First-principles data

Within r2SCAN+rVV10, Hg2 Mg2 S5 Zn1 (R3m) (under biaxial strain of -2.25% in the (11-20) plane, other dimensions fixed) is found to have an energy relative to the unstrained cell of 11.01 meV/atom and a mean in-plane stress, positive in tension of -3.542 GPa.

Within MACE-MPA-0 (machine-learned potential), Ca2 O5 W1 (C2/m) (constrained to the Sr2WO5 lattice) is found to have a highest zone-centre vibration of the computed cell of 841.6 cm⁻¹.

HfZrZnIn (P4mm) was studied in RPA@r2SCAN, where its formation energy equals -0.24 eV per atom.

chalcopyrite CuAlTe2 was studied in DFT-HSE06, where its lowest optical phonon at the zone centre (negative if imaginary) equals 58.47 cm⁻¹.

wurtzite SiC was studied in evGW0@r2SCAN, where its calculated band gap equals 3.28 eV. Experiment gives it a band gap of 3.3 eV (2H).

Within DFT-PBEsol, Au1 K1 Rb1 Sb1 (Ama2) is found to have a shear modulus (Hill average) of 7.53 GPa, a Young's modulus (Hill average) of 19.78 GPa, a Poisson's ratio (Hill average) of 0.313, a longitudinal speed of sound in a polycrystal of 2.284 km/s, a transverse speed of sound in a polycrystal of 1.191 km/s and an elastic Debye temperature of 121.7 K.

Within DFT-PBEsol, F6 In1 Na1 Rb2 (I4/m) is found to have an elastic constant C33 of 69.49 GPa, an elastic constant C44 of 14.12 GPa, a Poisson's ratio (Hill average) of 0.296, a longitudinal speed of sound in a polycrystal of 3.885 km/s, a transverse speed of sound in a polycrystal of 2.091 km/s and an elastic Debye temperature of 273.7 K.

Ge8 Si3 Sn1 (P3m1) was studied in DFT-r2SCAN (remark: without LO-TO splitting), where its highest zone-center phonon frequency equals 394 cm⁻¹.

Cu2 Hg1 Se2 Te2 Ti1 (Fmm2) was studied in r2SCAN+rVV10, where its volume equals 25.6 Å³ per atom.

SnPb3Te4 (Pm-3m) was studied in DFT-r2SCAN, where its volume equals 34.3 Å³ per atom.

Within WC, YPdIn (P-62m) is found to have a volume of 21.3 Å³ per atom.

Cd3 Fe1 Ir2 (P4/mmm) (constrained to the FeIr2Al3 lattice) was studied in MACE-MPA-0 (machine-learned potential), where its lowest optical phonon at the zone centre (negative if imaginary) equals 123.8 cm⁻¹.

Within DFT-PBEsol, orthorhombic perovskite SrZrO3 (Pnma) (remark: without LO-TO splitting) is found to have a highest zone-center phonon frequency of 776 cm⁻¹.

Ge2 Pb2 Se1 Te3 (R-3m) was studied in r2SCAN+rVV10 (remark: doubtful), where its mean electron effective mass equals 0.11 electron masses.

Mo3 Ta5 (Pmm2) was studied in PET-OMat-S (machine-learned potential), where its formation energy equals -0.11 eV per atom.

Ru1 Te2 (Pa-3) (at 2 gigapascals) was studied in HSEsol, where its calculated smallest direct gap equals 0.959 eV.